Q: What does PBE give for ScSn<sub>2</sub>TaO<sub>6</sub> in Pmm2 (in the unit cell of ScPb<sub>2</sub>TaO<sub>6</sub>)?
A: The lowest optical phonon at the zone centre (negative if imaginary) is -152.4 cm⁻¹, the mean electronic relative permittivity is 6.384 and the long-wavelength refractive index (mean over directions) is 2.527.